Calculated properties

According to PBEsol, a PrAgSb₂(101) slab (space group P4/nmm) (4.0 Å thick layer) has a spin polarization near the Fermi level of 82.15 % and a largest atomic spin magnetic moment of 2.248 Bohr magnetons.
At the r²SCAN+rVV10 level, a MnNiCu₂(100) slab (space group I4̄m2) (3.6 Å thick layer) (remark: doubtful) shows a spin polarization near the Fermi level of -12.55 %.
At the PBEsol level, a niobium-on-zirconium substitution (NbZr) (8-fold site) in Zr₅MnSb₃ (space group P6₃/mcm) (sublattice concentration 1/20) (remark: doubtful: the cells may be in different spin or electronic states, so their differences needn't come from the stated change) shows a spin polarization near the Fermi level of -0.96 %, a total spin moment m_s of the cell of 4.991 Bohr magnetons and a largest atomic spin magnetic moment of 2.424 Bohr magnetons.
At the r2SCAN level, a ruthenium-on-rhodium substitution (RuRh) (site 1 of 2) in Ti₂CrRh₂CoAl₂ (space group P4̄m2) (sublattice concentration 1/8) (remark: doubtful: the average over energy may be far from the value at the Fermi level itself, and can even change the other way) shows a spin polarization near the Fermi level of -14.79 %.
According to PBEsol, a CoNiCu₃Al₅(110) slab (space group P4mm) (4.1 Å thick layer) (remark: doubtful) has a spin polarization near the Fermi level of -9.93 %.
According to r²SCAN+rVV10, a NiCu₅(112̄0) slab (space group P3̄m1) (3.8 Å thick layer) has a spin polarization near the Fermi level of -26.24 % and a largest atomic spin magnetic moment of 0.731 Bohr magnetons.
According to PBEsol, a MnPt₃(0001) slab (space group P6₃/mmc) (4.5 Å thick layer) (remark: doubtful) has a spin polarization near the Fermi level of 3.46 %.
At the HSE06 level, a (100) thin film of Ti₂In₅ (around 10 angstroms thick, outermost indium swapped out for zinc) shows a spin polarization near the Fermi level of -26.32 % and a largest atomic spin magnetic moment of 1.477 Bohr magnetons.
According to r2SCAN, Ta substituting for Mo in SnMoO4 (space group I41md) (1 in 4) (remark: not the ground state) has a spin polarization near the Fermi level of 87.61 %, a total spin moment m_s of the cell of 6.995 Bohr magnetons and a largest atomic spin magnetic moment of 1.668 Bohr magnetons.
According to r²SCAN+rVV10, an iron-on-palladium substitution (FePd) in Pd₂In₃ (space group P3̄m1) (sublattice concentration 1/12) has a spin polarization near the Fermi level of -7.05 %, a total spin moment m_s of the cell of 2.363 Bohr magnetons and a largest atomic spin magnetic moment of 2.546 Bohr magnetons.
According to HSE12s, an iron-on-cobalt substitution (FeCo) in Ru₂CoAl₃ (space group I4/mmm) (dopant: Fe, 25%) has a spin polarization near the Fermi level of -11.83 %, a total spin moment m_s of the cell of 6.821 Bohr magnetons and a largest atomic spin magnetic moment of 3.374 Bohr magnetons.
According to HSE06+D3(BJ), a tellurium-on-sulfur substitution (Te(S)) (site 2 of 8) in MoVSn₂S₈ (space group P3m1) (sublattice concentration 1/32) (remark: doubtful: the average over energy may be far from the value at the Fermi level itself, and can even change the other way) has a spin polarization near the Fermi level of 37.38 %.
According to r2SCAN, a neutral Cs interstitial in Cs2NaVI6 (space group P-3m1) (30-atom cell) has a spin polarization near the Fermi level of 99.35 %, a total spin moment m_s of the cell of 7 Bohr magnetons and a largest atomic spin magnetic moment of 2.348 Bohr magnetons.
At the HSE06 level, a (111) thin film of DyAl₃ (around 7 angstroms thick, outermost dysprosium swapped out for lanthanum) (remark: doubtful) shows a spin polarization near the Fermi level of -0.36 %.
At the PBEsol level, an ErCu₂Si₂(100) slab (space group I4/mmm) (7.8 Å thick layer) shows a spin polarization near the Fermi level of -76.18 % and a largest atomic spin magnetic moment of 2.590 Bohr magnetons.
At the PBEsol+U level, a gadolinium-on-indium substitution (GdIn) in blue gold (AuIn₂) (sublattice concentration 1/16) shows a spin polarization near the Fermi level of 2.33 %, a total spin moment m_s of the cell of 7.443 Bohr magnetons and a largest atomic spin magnetic moment of 6.963 Bohr magnetons.